## amorphous SiO₂ with a surface OH density of 4.1 nm⁻², reaction O-H* + O-Al(OMe)2* → (O)2Al(OMe)* + MeOH (later ligand exchange; following O-H* + Al(OMe)3 → O-Al(OMe)2* + MeOH; the grafted Al is bonded to one O and one OH of the surface), 1.45 nm² cell
rev-vdW-DF2//r2SCAN+rVV10 results
remark: r2SCAN+rVV10 missed its lab check on barriers; one patch of a glass that a learned potential made
Ea: 0.08 eV
reverse activation energy relative to the adsorbed products: 0.19 eV
maximum rise in energy from any state to a later one on the full reaction and desorption profile: 1.64 eV

## Si(100)-(2×1):H (one H per dimer atom), reaction Si-H* + Ti(OMe)4 → Si-Ti(OMe)3* + MeOH (ligand exchange on a hydrogen-ended surface), 1.18 nm² cell
RPBE//r2SCAN+rVV10 results
remark: not checked against measurements
energy barrier relative to the adsorbed reactants: 1.25 eV
relative energy of the TS (separated reactants = 0): 1.75 eV
reverse activation energy relative to the adsorbed products: 0.57 eV
maximum rise in energy from any state to a later one on the full reaction and desorption profile: 1.75 eV

## Ge(111):H (1 H per top Ge), etch step (*Ge)GeH2(OH) → *GeH + GeH(OH)(g) (GeH(OH) leaving), 1.25 nm² cell
r2SCAN+rVV10 results
remark: this method missed its lab check on barriers
reaction barrier: 1.62 eV
largest forward energy span between any two states of the reaction profile, including desorption: 1.66 eV

## Si₀.₅Ge₀.₅(100)-(2×1), with one H on each dimer atom, etch step F2(g) → F (on a further Si) + F (on its neighbour Si), with the surface's Si-Si and Ge-Si parted (the first reaction of F2 near the Ge-Si back bond of (*Si)2(*SiH)GeH), near the site: one Si atom starts bonded to Si at 2.36, Si at 2.36, Si at 2.39, Ge at 2.41 Å, 1.22 nm² cell
r2SCAN+rVV10 results
remark: this method missed its lab check on barriers; another bond may react more easily; no saddle was found; one random arrangement of the alloy
barrier height measured from the initial state of the reaction path: 0.00 eV